{"formula": "MgB2O4", "sg": "C2/c", "xc": "r2SCAN+rVV10", "E_form [eV atom⁻¹]": -2.72}
{"formula": "Mg2Cr(PO4)2", "sg": "P21/c", "xc": "r2SCAN+U", "E_form [eV atom⁻¹]": -2.72}